r²SCAN predicts that rhombohedral AlGa$_2$Ni$_4$Lu (No. 166) has a DOS within ~0.2 eV of E$_F$ of 0.447 states/eV per atom.